Computed values

Task: estimate the rev-vdW-DF2 result for BHCl adsorbed on Mo(321) (remark: some starts fell apart, so it may be short-lived).
Answer: minimum adsorbate–surface B–Mo distance 2.23 Å, minimum adsorbate–surface H–Mo distance 1.91 Å, minimum adsorbate–surface Cl–Mo distance 2.57 Å, r(B–H) within the adsorbate 1.31 Å and r(B–Cl) within the adsorbate 2.08 Å